Task: estimate the r2SCAN result for the carbon interstitial in monoclinic ZrO2 [P2_1/c] (spin-polarized, total moment 0 μB at charge state +4 and 1 μB at charge state +3, not the lowest-energy structure but a metastable one at charge state +4) (remark: one charge is never the lowest (negative U)).
Answer: mass-weighted lattice relaxation ΔQ between the +4 and +3 charge states 2.72 amu^½ Å and max. atomic displacement, +4/+3 0.40 Å

Q: What does HSE06 give for the potassium interstitial in Al7BN8 [Cm] (alloy with ordered site occupancies) (remark: a lower state may be missing; the guest may have taken a host atom's site; the carriers may be the host's own; the host's gap may be too narrow; this method missed its lab check)?
A: The (+1/0) CTL above the VBM is 3.65 eV and the (+1/0) CTL below the CBM is 1.39 eV.

Task: estimate the HSE06-D3(BJ)//r2SCAN+rVV10 result for the etch step (*Si)2(*SiH)SnH + HCl(g) → (*Si)(*SiH)SnHCl + *SiH (HCl breaking the Sn-Si back bond; Sn in place of the reacting Si atom) on H-Si(100) surface (2×1, 1 H on each dimer atom) (periodic slab with a lateral area of 1.18 nm²) (remark: not checked against measurements).
Answer: E_ads = E(surface + reactant) − E(surface) − E(reactant) -0.23 eV and reaction energy from separated reactants to product -0.04 eV

Q: What does DD-PBE0 + transition-state theory with r2SCAN prefactors give for an O vacancy in amorphous In-Ga-Zn oxide (In:Ga:Zn = 1:1:4) (156-atom sample no. 4) (remark: a learned potential made the glass; not checked against measurements; corrected for the glass's own relaxation)?
A: The Ea from an Arrhenius fit of the defect diffusivity over 100–400 °C, charge state +2 is 1.38 eV and the log₁₀(D₀ / cm² s⁻¹) for charge state +2, 100–400 °C is -1.5.

Task: estimate the r2SCAN result for Co migration by the interstitial mechanism in HfSiO4 [I41/amd] (path: the lowest for long-range travel along one line, charge 0) (remark: a rival form or path lies close; not checked against measurements).
Answer: migration volume (positive if pressure raises the barrier) 0.8 Å^3

Task: estimate the PBEsol on HSE06 geometries result for Sc on Hf's site next to interstitial Cu in monoclinic HfO2 [P21/c] (charge +1, spin 1/2, about C1 symmetry, nucleus: Hf with 7 O at 2.05 to 2.22 Å and 1 Cu at 2.59 Å, 2.59 Å from the atom with the most spin).
Answer: spin-up minus spin-down electron count in the atom's Voronoi cell -0.004 electrons

Task: estimate the HSE06 ΔSCF on r2SCAN geometries result for a Ga atom (neighbours O at 1.79, 1.83, 1.84 and 1.89 Å; nearest metal Ga at 2.96 Å) in a-In-Ga-O (cation ratio In:Ga = 1:2) (quenched sample no. 7, free of defects) (remark: not checked against measurements; a learned potential made the glass).
Answer: Ga 2p core-level shift (CLS) from the mean Ga binding energy in the pristine film -0.38 eV

Task: estimate the r2SCAN on HSE06 geometries result for a manganese atom occupying a gallium lattice site in wurtzite GaN [P6_3mc] (charge +1, spin 3/2, about Cs symmetry, nucleus: Mn with 4 N at 1.87 to 1.91 Å, part of the defect and with the most spin) (remark: transition-metal guests' couplings missed their lab check; the orbital term is left out, and may be large).
Answer: A_iso(⁵⁵Mn) -67.2 MHz and ⁵⁵Mn anisotropic hyperfine coupling b (A∥ = a + 2b) -26.1 MHz

Q: What does detailed balance with unit sticking on optB88-vdW//rev-vdW-DF2 give for Al(C2H5)Cl2 adsorbed on Al/Cu-terminated θ-CuAl2 (101) slab (remark: the same calculation in rev-vdW-DF2 missed its lab check on binding energies)?
A: The desorption rate constant at 200 °C, log10(k/s⁻¹) is 1.5, the desorption rate constant at 300 °C, log10(k/s⁻¹) is 4.2 and the desorption rate constant at 400 °C, log10(k/s⁻¹) is 6.1.

Task: estimate the PBEsol on HSE06 geometries result for a cobalt atom occupying a silicon lattice site in sinoite (Si2N2O) (charge -1, spin 2, about C1 symmetry, nucleus: Si with 1 O at 1.63 Å and 3 N at 1.68 to 1.73 Å, 3.01 Å from the atom with the most spin).
Answer: spin-up minus spin-down electron count in the atom's Voronoi cell 0.014 electrons

Q: What does PBEsol give for C diffusion along the coherent interface of Rh(111) with Ru(0001) (1:1 surface unit cells, twist angle 0°, in-plane strain in Ru of -0.6% and -0.6%) (remark: the same calculation in r2SCAN missed its lab check; an idealized interface)?
A: The interstitial C migration energy along [-101] is 1.76 eV and the interstitial C migration energy along [1-21] is 1.76 eV.

Q: What does r2SCAN give for an Ca atom dissolved interstitially in amorphous Ga2O3 (charge q = +2, average of all cells) (remark: a learned potential made the glass)?
A: The Bader charge on the calcium (Ca) atom before migration is 1.63 e, the M_tot (initial state of migration) is 0.0 μB, the nearest-neighbor distance of Ca in the initial state of migration is 2.23 Å and the E_strain(IS) of the amorphous host, migration is 2.28 eV.